Computed values

With optB88-vdW//rev-vdW-DF2, we obtain for MoF6 adsorbed on Mo(110) precovered with 3.6 C2H5 per nm² (1.12 nm² cell) (remark: the same calculation in rev-vdW-DF2 missed its lab check on clean surfaces; the layer rearranges into a higher form than its reference, and a lower one may exist; it binds differently on the clean surface) a ΔΔE_ads vs. clean surface (positive = weaker binding) of -0.55 eV.
With r²SCAN-D4/SMD//B3LYP-D4 with 12 explicit outer waters, we obtain for the complexation reaction [Si(OH)₄] + C₇H₆O₃ ⇌ [Si(C₇H₅O₃)(OH)₃] + H₂O in aqueous medium (ligand, in any protonation state: salicylate) (remark: not checked against measurements, and ωB97M-V/SMD's mean absolute error on binding constants is 1.8 log units) a log10 equilibrium constant (25 °C) of -3.6.
With DFT-r2SCAN, we obtain for the P–P complex (P_{Ge}–P_{Ge}) in diamond-cubic Ge (Fd-3m, cubic) (global-minimum configuration found for each charge state) (remark: the pair may not be bound) a triply degenerate eigenvalue of the elastic dipole tensor (q = +2, EF = Ev, > 0 for dilatation of the crystal) of -1.8 eV.
With DFT-HSE06, we obtain for interstitial C in MgO (Fm-3m) (in the lowest form on its migration path) (remark: not checked against measurements) a triply degenerate eigenvalue of the elastic dipole tensor (q = +4, EF = Ev, > 0 for dilatation of the crystal) of 27.2 eV.
With rev-vdW-DF2, we obtain for substitutional Nb at the Si site 0.3 Å below the Ni/Si-terminated NiSi(111) surface (indexed with b < a < c, Nb off-site after relaxation) a vertical position of Nb above the clean surface's outermost atoms of -0.18 Å, a Δr(Nb) relative to the lattice site of 0.84 Å, a Nb–Ni nearest-neighbour distance of 2.39 Å, a Nb–Si nearest-neighbour distance of 2.65 Å, a Bader net atomic charge Q(Nb) of 1.02 e and a maximum host-atom displacement Δr_max of 0.33 Å.
With r²SCAN+rVV10, we obtain for one Rh atom on unsupported 1H-MoS₂ monolayer at 2% biaxial tensile strain with a closest pair of S vacancies split between the two faces (as adsorbed) (remark: this method missed its lab check) a normal distance to the central plane of the 2D layer of 1.80 Å.
With ωB97M-V//ωB97X-D3(BJ), we obtain for the gas-phase dissociative electron attachment e⁻ + Sn(tBu)(NMe2)3 → Sn(NMe2)3 + tBu⁻ (remark: not checked against measurements) a 0 K thermochemical threshold energy of 2.43 eV.
Calculations on the (213) surface of MoSi2 (I4/mmm) (axes: 3.2 × 3.2 × 7.9 Å) with rev-vdW-DF2 (remark: not checked against measurements) yield a surface formation energy of 2.6 J/m^2.
Calculations on the reaction [C2H3O2]* + WF6 → F* + [C2H3O2]WF5 at a full inhibitor layer of acetic acid (bound by AcOH + NH2* → C2H3O2* + NH3; 4.3 per nm²), less one molecule per cell, on amorphous Si₃N₄ surface with 4.3 NH₂ nm⁻² and 4.3 NH nm⁻² (1.16 nm² periodic slab model) with HSE06-D3(BJ)//r²SCAN+rVV10 (remark: not checked against measurements; its edge-sharing tetrahedra may be unusually reactive; one patch of a glass that a learned potential made; the by-product is still bonded; the slab has a lower form) yield a reaction energy to the intermediate prior to byproduct loss, referenced to infinitely separated reactants of -0.74 eV.
With ωB97X-D3(BJ), we obtain for gaseous SnMe3(NEt2)⁻ (doublet, anion of: (diethylamido)trimethyltin) (remark: the ion is at best metastable) a ZPVE of 6.626 eV.
With rev-vdW-DF2, we obtain for an ordered monolayer of the thiol C10H5F17S (R-SH → RS* + H*, R = 1H,1H,2H,2H-perfluorodecyl, H* on a surface anion) on bare (001) surface of the monoclinic polymorph of WO₃ (areal density 1.84 nm⁻², 1-molecule supercell) (remark: this kind of calculation missed its lab check; protons moved, so the layer isn't quite the equation's product) a monolayer thickness (top atom of the uncoated surface to top atom of the molecules, excluding H) of 7.7 Å.
Calculations on CH₂CNH/TaSi₂(10-12) (Si-terminated) with detailed balance with unit sticking on r²SCAN+rVV10//rev-vdW-DF2 (remark: the same calculation in rev-vdW-DF2 missed its lab check on binding energies) yield a log10(kd/s⁻¹) for desorption at 200 °C of -8.5, a log10(kd/s⁻¹) for desorption at 300 °C of -3.7 and a log10(kd/s⁻¹) for desorption at 400 °C of -0.4.
Calculations on H diffusing outward at the Cu(100) surface (H coverage 1.7 nm⁻², lowest-energy subsurface site (depth ≤ 2.15 Å) → lowest-energy adsorption site, no tunneling correction) with r²SCAN+rVV10 + harmonic transition-state theory on rescaled rev-vdW-DF2 geometries and vibrations yield a decadic logarithm of the 200 °C rate coefficient in s⁻¹ of 9.1, a decadic logarithm of the 300 °C rate coefficient in s⁻¹ of 9.8 and a decadic logarithm of the 400 °C rate coefficient in s⁻¹ of 10.2.
With unimolecular rate theory on PBE0-D3(BJ), we obtain for gaseous CH2CCH2 (at 10 Pa with 100 Pa N₂ as the bath gas) (remark: the same calculation in ωB97M-V missed its lab check on main-group rates; faster routes may be missing) a log10 of the upper-bound overall first-order rate of one-step unimolecular decomposition in s⁻¹ at 100 °C of -35.1, a log10 of the upper-bound overall first-order rate of one-step unimolecular decomposition in s⁻¹ at 200 °C of -24.3, a log10 of the upper-bound overall first-order rate of one-step unimolecular decomposition in s⁻¹ at 300 °C of -17.3 and a log10 of the upper-bound overall first-order rate of one-step unimolecular decomposition in s⁻¹ at 400 °C of -12.5.
Calculations on the gas-phase reaction Al(iPr-amd)Cl2 → AlCl2 + iPr-amd (iPr-amd: N,N'-diisopropylacetamidinate) with rev-vdW-DF2//PBE0-D3(BJ) (remark: not checked against measurements) yield an enthalpy change for the reaction at 298 K of 487.9 kJ/mol.
Calculations on the zinc–barium neutral-atom pair in isolation (most stable electronic state found within the spin-unrestricted approach) with scalar-relativistic Hartree-Fock (remark: unlike r2SCAN's) yield a 2M_S at R = 0.3 Å of 2, a 2M_S at R = 0.35 Å of 2 and a 2M_S at R = 0.4 Å of 2.